DFT results

Sn<sub>6</sub>VNb<sub>5</sub>Y [No. 35]
functional: LDA
remark: doubtful: it includes the strain energy of another functional's geometry
mixing energy relative to YNb<sub>6</sub>Sn<sub>6</sub> and YV<sub>6</sub>Sn<sub>6</sub> in the P6/mmm structure: 10.34 meV per atom